First-principles data

According to HSE06+D3(BJ)//r²SCAN+rVV10, a single Sb atom adsorbed on Si(111) with a monolayer of Cl (one atop each top-layer Si atom) (remark: not checked against measurements; the adatom is metastable, as it's lower once it enters or rearranges the surface) has an adsorption energy from the free atom (negative if bound) of -0.214 eV.
At the ωB97M-V/SMD//B3LYP-D4 level, the aqueous cleavage of the Si-N bond of SiF2-NH in the ring SiF2NH(SiH2NH)3 (a cluster model of silicon nitride) by HF (3 further explicit waters, etchant at 1 mol/L, associative path) (remark: this method missed its lab check) shows an electronic energy of the third intermediate relative to the separated reactants (adduct) of -68.7 kJ/mol, an electronic energy of the fourth intermediate relative to the separated reactants (adduct) of -67.8 kJ/mol, an electronic energy of the fourth transition state relative to the separated reactants (3 H transfers) of -45.1 kJ/mol, an electronic energy of the fifth intermediate relative to the separated reactants (adduct) of -135.3 kJ/mol, an electronic energy of the fifth transition state relative to the separated reactants (Si-N breaks) of -89.1 kJ/mol and an electronic energy of the product complex relative to the separated reactants of -121.4 kJ/mol.
At the rev-vdW-DF2 level, SiH₃CH₃(ads) → SiH₂CH₃(ads) + H(ads) on WSi₂(112) (tetragonal, Si termination, O precoverage 12.9 nm⁻²) (1.24 nm² cell) (remark: this method missed its lab check on clean surfaces' barriers; the surface itself rearranges; may include a further rebuilding of the surface; it binds differently on the clean surface) shows an energy of the transition state less that on the clean surface, both relative to the gas of 0.62 eV.
At the PBEsol on HSE06 geometries level, Ga on Zr's site next to Ti on Zr's site in monoclinic ZrO2 [P21/c] (charge 0, spin 1/2, about C1 symmetry, nucleus: Zr with 7 O at 2.05 to 2.23 Å, 2.15 Å from the atom with the most spin) (remark: not checked against measurements; a lower, rearranged state exists) shows a quadrupole coupling eQVzz/h of ⁹¹Zr of -29.6 MHz.
At the binary-encounter-Bethe (BEB) theory on G0W0 levels//ωB97X-D3(BJ) level, gaseous Ru(acac)2(CO) (name: bis(acetylacetonato)(carbonyl)ruthenium) (remark: not checked against measurements) shows a peak total electron-impact ionization cross section of 42.1 Å² and an electron energy at the peak of the ionization cross section of 80 eV.
At the HSE06 on r²SCAN+rVV10 geometries level, Y-doped polar orthorhombic HfO₂ (Pca2₁) with Y on 6.25% of cation sites and charge-compensating vacancies on 1.56% of O sites (clamped to the polar phase's (111) plane at -3% biaxial strain, in its own lowest orientation, one quasi-random Hf30Y2O63 cell) (remark: not checked against measurements) shows a calculated band gap (counting any defect levels) of 5.66 eV.
At the r²SCAN on HSE06 geometries level, a silver substitutional on aluminum (AgAl) in corundum (Al₂O₃) (charge +1, spin 1/2, about C1 symmetry, nucleus: O with 3 Al at 1.83 to 1.94 Å and 1 Ag at 2.07 Å, 2.07 Å from the atom with the most spin) (remark: in a test radical the isotropic part was over 25% off the all-electron value) shows an isotropic ¹⁷O hyperfine coupling a of -68.4 MHz and an axial ¹⁷O hyperfine coupling b (A∥ = a + 2b) of -38.3 MHz.
According to rev-vdW-DF2, a bilayer of HfSSe (Se-Hf-S from the bottom) on SnS2 in AbC CbA stacking (sites lettered from the bottom, anions in capitals, strained to a common lattice) (remark: not checked against measurements) has an electrostatic potential step (vacuum above minus below) of -33.8 mV.